compound, space group, case, method, surface energy σ [J m-2]
Lu11O48PdY12, "Cm, no. 8", (10-1) facet, DFT (r2SCAN), 1.10